First-principles data

With PBEsol, we obtain for ordered Ge0.5Si0.5C [P3m1] a theoretical band gap of 2.18 eV.